First-principles data

| Formula | Space group | Method | Shear modulus [GPa] | Young's modulus [GPa] |
|---|---|---|---|---|
| orthorhombic ErAsTe | #62 | r2SCAN+rVV10 | 51 | 125 |
| monoclinic PdCsAs | #14 | r²SCAN | 12 | 31 |
| trigonal InSb4Te7 | #164 | r2SCAN+rVV10 | 17 | 43 |
| orthorhombic Ni3Sc2Ge5 | #36 | r²SCAN | 54 | 141 |
| cubic GaCe3N | #221 | r²SCAN | 46 | 104 |
| CaNiIn4 | Cmcm | r2SCAN+rVV10 | 34 | 87 |
| rhombohedral BiNaTe2 | #166 | r²SCAN | 18 | 45 |
| La2RhAl4Si2 | I4/mmm | r²SCAN | 57 | 141 |
| Sm3AgN | Imma | r²SCAN | 38 | 99 |
| Hf7TiO16 | P2 | r²SCAN | 81 | 213 |
| cubic Nb4Ba3O12 | #229 | r²SCAN | 114 | 286 |
| tetragonal Nd4GeS3 | #139 | r2SCAN+rVV10 | 52 | 130 |
| tetragonal Ir4LaGe6 | #121 | r²SCAN | 68 | 178 |
| monoclinic Nb4Bi5KO18 | #8 | r²SCAN | 50 | 117 |
| Sr2GaSi | Amm2 | r2SCAN+rVV10 | 31 | 75 |
| monoclinic SnSi2O6 | #15 | r²SCAN | 66 | 165 |